Computed values

Task: estimate the r²SCAN+rVV10 result for hexagonal Tb (0001)/cubic HfN (100).
Answer: W$_{sep}$ 2.47 J m⁻², closest atomic contact across the interface 2.55 Å and work function difference (Tb minus HfN) 1.13 eV

Q: What does r²SCAN+rVV10 give for orthorhombic As$_{2}$O$_{5}$ (101)/hexagonal BN (0001)?
A: The W$_{sep}$ is 0.205 J m⁻², the closest atomic contact across the interface is 2.85 Å and the interface dipole (ID) is 0.262 eV.

Q: What does HSE06 with r²SCAN's spin-orbit shift give for a CH/W$_{0.75}$Mo$_{0.25}$Te$_{2}$ heterobilayer?
A: The theoretical bandgap of W0.75Mo0.25Te2 is 1.22 eV and the theoretical bandgap of CH is 4.32 eV.

Task: estimate the r²SCAN+rVV10 result for Ni (001) deposited on ilmenite-type ZnTiO$_{3}$ (10$\bar{1}$4).
Answer: metal–substrate distance 1.35 Å

Q: What does r²SCAN+rVV10 with HSE06 band edges give for tetragonal PbTiO$_{3}$ (100) on a rhombohedral CaGa$_{2}$As$_{2}$ (10$\bar{1}$4) substrate?
A: The valence band lineup (PbTiO$_{3}$ measured from CaGa$_{2}$As$_{2}$) is -3.15 eV and the conduction band lineup (PbTiO$_{3}$ measured from CaGa$_{2}$As$_{2}$) is -0.698 eV.

Task: estimate the r²SCAN+rVV10 with HSE06 band edges result for Fm-3m CaS(100) on P63/mmc TlInS2(10-12), fit 2.
Answer: valence band lineup (CaS measured from TlInS$_{2}$) -0.444 eV and conduction band lineup (CaS measured from TlInS$_{2}$) 2.17 eV

Q: What does r²SCAN+rVV10 with HSE06 band edges give for R3m GeTe(11-20) on Fm-3m SrO(100)?
A: The valence band lineup (GeTe measured from SrO) is 0.718 eV and the conduction band lineup (GeTe measured from SrO) is -3.35 eV.

Q: What does r²SCAN+rVV10 give for cubic ZrC (100)/cubic RhSi (100)?
A: The W$_{sep}$ is 3.03 J m⁻², the closest atomic contact across the interface is 2.00 Å and the work function difference (ZrC minus RhSi) is -0.463 eV.